Calculated properties

## low-density a-InGaZnO₄ model with ρ = 4.75 g·cm⁻³, O atom (bonded to 1 In and 2 Ga; 2.93 Å from the defect) at an O vacancy holding one H (charge -1; as H on metal; the missing O was bonded to 2 In and 1 Zn; nearest metals In at 2.1 Å, In at 2.1 Å, Zn at 2.2 Å, Zn at 2.7 Å and Zn at 3.6 Å)
LAK on r2SCAN geometries results
remark: such values missed their lab check; a learned potential made the glass; metals trap two of the electrons, and in HSE06 such forms are almost never as stable as charge +1
¹⁷O C_Q: 4.69 MHz

## amorphous In2O3, In atom (bonded to 4 O at 2.02 to 2.15 Å), defect-free, quenched sample 2
r2SCAN with semicore states results
remark: such values missed their lab check, which had only other elements; a learned potential made the glass
C_Q(¹¹⁵In): 194 MHz

## ring cleavage of surface-bound cyclo[CCHCHCHCHCH] to give the open-chain species CHCHCHCCHCH* on Ru(101̄1)
harmonic transition-state theory on optB88-vdW//rev-vdW-DF2 results
remark: the same calculation in rev-vdW-DF2 missed its lab check on barriers
log10 kf(200 °C) in s⁻¹: 1.9
log10 kf(300 °C) in s⁻¹: 3.9
log10 kf(400 °C) in s⁻¹: 5.3
log10 kr (s⁻¹) for the reverse reaction at 300 °C: 3.5

## Hf₀.₅Zr₀.₅O₂ in the polar orthorhombic Pca2_1 structure with Ca replacing 3.12% of the cations and O vacancies on 1.56% (compensating) and 3.12% (uncompensated) of the O sites, relaxed lattice parameters and positions (zero stress), one Zr₁₆Hf₁₅CaO₆₁ SQS, no configurational averaging
HSE results
remark: not checked against measurements
a-axis lattice constant: 5.233 Å
b: 5.050 Å
c-axis length: 5.085 Å

## cubic Cu₂O (#224), aluminum substitutional on copper
G0W0@r2SCAN + r2SCAN relaxation energies results
remark: spin-orbit coupling matters here, and is left out; not converged with the cell's size; not checked against measurements
(2+/+) CTL above the VBM: 0.11 eV
(+/0) CTL above the VBM: 0.99 eV

## fcc Al(111) leads across roughly 10 Å of liquid-quenched TiN, mean of 3 small samples, listed from the bottom up, close-packed rows parallel, the two leads aligned
r²SCAN results
remark: this method missed its lab check; a learned potential made the glass; the film has reacted with the leads
W_sep,rigid at the weakest cut: 1.81 J/m2
work of separation after relaxation at the weakest rigid cleavage plane: 1.63 J/m2

## In-Ga-Zn oxide (amorphous, 2:1:1 metal atomic ratio), In atom (with a share of the trapped electrons; neighbours O at 2.15, 2.18, 2.19, 2.22 and 2.33 Å; nearest metal Ga at 3.06 Å; 2.11 Å from the defect) at an O vacancy (charge 0; the missing O was bonded to 2 In and 2 Zn; nearest metals Zn at 1.6 Å, Zn at 1.9 Å, In at 2.1 Å, In at 2.5 Å and Ga at 3.4 Å)
HSE06 ΔSCF on r2SCAN geometries results
remark: not checked against measurements; a learned potential made the glass
In 3d core-level binding energy shift relative to the In average in the defect-free film: -0.28 eV

## Si₂₇C₁₈O₄₅H₅₄ model of porous organosilicate glass (SiCOH) with two methyls for every three silicon atoms, reaction Si-CH3 + NH3 → Si-NH2 + CH4 of one molecule with one Si-CH3 bond, product configuration for scission of one 1.84 Å bond selected as typical, originally with 3 O and 1 C on the attacked Si and 3 H and 1 Si on the outgoing C, whose other bonds lay at 111°, 111° and 112° to it
r2SCAN+rVV10 results
remark: the glass is a bond-switching model
Bader atomic charge Q of the attacked silicon centre: 3.24 e
q_Bader(N of the molecule): -1.61 e

## gaseous IrH(PF3)2, name: hydridobis(trifluorophosphine)iridium
B2GP-PLYP-D3(BJ)//ωB97X-D3(BJ) results
remark: not checked against measurements
vertical IP: 9.21 eV
adiabatic ionisation energy: 8.14 eV
EA_vert: 1.50 eV
EA_adiab: 2.20 eV
anion vertical electron detachment energy (VEDE): 2.82 eV

## bare monoclinic HfO2(-111), ordered monolayer of the phosphonic acid C11H25O3P (R-PO(OH)2 → RPO3H* + H*, R = undecyl, H* on a surface anion), 4.58 molecules per nm², 2 per cell
rev-vdW-DF2 results
remark: this kind of calculation missed its lab check; such tilts were far too large; a proton has passed between the heads, so the equation gives their average form
tail tilt ⟨θ⟩ from the surface normal: 36.5 degrees

## the gas-phase dissociative ionization e⁻ + Mo(CO)3(CNMe) → Mo(CO)3⁺ + CNMe + 2 e⁻, CNMe: methyl isocyanide
PBE0-D3(BJ)//ωB97X-D3(BJ) results
remark: not checked against measurements
0 K thermochemical threshold energy: 9.94 eV

## hydroxylated monoclinic ZrO2(-111), with 4.5 bridging OH per nm², carrying the product of Mo(CO)6 → Mo(CO)5* + CO, H2 adsorbed, supercell area 1.33 nm², p_gas = 10 Pa
transition-state theory on HSE06-D3(BJ)//r2SCAN+rVV10 results
remark: not checked against measurements
log10 of the equilibrium fractional coverage of the molecular (non-dissociated) precursor state at 250 °C, ignoring its reactions: -7.8

## In-Ga-Zn oxide (amorphous, 1:2:1 metal atomic ratio), Ga atom (bonded to 5 O at 1.79 to 2.34 Å), pristine, quenched model 2
r²SCAN results
remark: such values missed their lab check; a learned potential made the glass
C_Q(⁷¹Ga): -29.6 MHz
quadrupolar asymmetry parameter ηQ: 0.47

## near-interface V_As at the cation-terminated In₀.₅Ga₀.₅As(001)/Al₂O₃ interface, 1.9 Å deep in In₀.₅Ga₀.₅As from its bottom cation-terminated (001) interface with Al₂O₃ (interface 2), site with 2 Ga and 2 In nearest neighbors
HSE results
remark: one site in one model; one charge is only metastable; includes a wider rearrangement of the stack; this method missed its lab check
(-1/-2) charge transition level above the VBM of In₀.₅Ga₀.₅As: 1.68 eV
(-1/-2) charge transition level below the CBM of In₀.₅Ga₀.₅As: -1.16 eV
(-1/-2) charge transition level above the VBM of amorphous Al₂O₃: 3.60 eV
E_CBM(a-Al₂O₃) − ε(-1/-2): 1.84 eV

## α-quartz O₂Si, fluorine substitutional on oxygen, chemical potentials referenced to the elemental phases
rev-vdW-DF2 with HSE06 band edges results
remark: not checked against measurements
ΔHf (EF = E_VBM + Eg/2): 1.26 eV
ground-state defect charge for EF − EV = Eg/2: 1 e

## La₂O₃(0001) (hexagonal phase, clean surface), C atom (in C3H9Si; bonded to 3 H and Si; one of 2 alike) of the adsorbed product of the step SiMe3(NMe2) → SiMe3* + NMe2*, adsorption density 0.83 nm⁻²
r2SCAN ΔSCF on r2SCAN+rVV10 geometries results
remark: its lab check passed, but had no case like this; the product may have lower forms; a little less sure, as it converged slowly
C 1s XPS peak position on a binding-energy scale zeroed at the adsorbate-free surface's vacuum level and calibrated with one measured line: 288.91 eV

## dissociative ionization of gaseous Ge(NH₂)₄ to Ge(NH₂)₃⁺ + NH₂ + 2e⁻ by electron impact
ωB97M-V//ωB97X-D3(BJ) results
remark: not checked against measurements
0 K thermochemical threshold energy: 9.79 eV

## the gas-phase dissociative electron attachment e⁻ + In(OMe)3 → In(OMe)2 + OCH3⁻
B2GP-PLYP-D3(BJ)//ωB97X-D3(BJ) results
remark: not checked against measurements
0 K thermochemical threshold energy: 1.33 eV

## cubic AuH₃Ti₃ (#223), r2SCAN-relaxed structure
HSE results
mean Fermi velocity vF: 4.80 ×10⁵ m/s

## (In, Nb):ZrO₂, antipolar orthorhombic Pbca, In/(all cations) = 12.5%, Nb/(all cations) = 12.5%, relaxed lattice parameters and positions (zero stress), one Zr₂₄In₄Nb₄O₆₄ SQS, no configurational averaging
r2SCAN+rVV10 results
mean qB(In): 2.03 e
mean qB(Zr): 2.69 e
mean qB(Nb): 2.88 e
mean qB(O): -1.31 e

## bare C54-TiSi₂(001) slab, bis(tert-butylimido)bis(dimethylamido)molybdenum adsorbed, A = 1.57 nm² per cell
optB88-vdW//r2SCAN+rVV10 results
remark: not checked against measurements; includes a rearrangement of the surface; the adsorbed molecule has a nearly broken bond; the slab has a lower form
non-dissociative adsorption energy (negative if bound): -3.62 eV

## amorphous Si3N4 with 4.3 NH2 and 4.3 NH per nm², reaction [C2H3O2]* + WF6 → F* + [C2H3O2]WF5 at a full inhibitor layer of acetic acid (bound by AcOH + NH2* → C2H3O2* + NH3; 4.3 per nm²), 1.16 nm² cell, gas at 10 Pa
transition-state theory on optB88-vdW//r2SCAN+rVV10 results
remark: not checked against measurements; a higher saddle may lie on the way; from a constrained structure, not a true saddle; its edge-sharing tetrahedra may be unusually reactive; one patch of a glass that a learned potential made; the by-product is still bonded; the slab has a lower form; with estimated vibrations
log10 of the net turnover frequency in s⁻¹ at 250 °C, neglecting competing reactions: -8.8
log10 of the net turnover frequency in s⁻¹ at 400 °C, neglecting competing reactions: -6.9
log10 of the net turnover frequency in s⁻¹ at 550 °C, neglecting competing reactions: -5.7

## an extra Mo atom in amorphous GeO2, charge +3, Fermi level at mid-gap, mean over cells' lowest sites
DD-PBE0 on r2SCAN geometries results
remark: not checked against measurements; a learned potential made the glass
solution energy relative to a free Mo atom: -5.08 eV

## cubic AsIn (#216), under [100] uniaxial tensile stress
r²SCAN results
length of the most stretched In–As bond at 27.5% tensile strain: 2.806 Å
length of the most stretched In–As bond at 30% tensile strain: 2.823 Å
length of the most stretched In–As bond at 32.5% tensile strain: 2.840 Å
length of the most stretched In–As bond at 35% tensile strain: 2.856 Å
length of the most stretched In–As bond at 37.5% tensile strain: 2.861 Å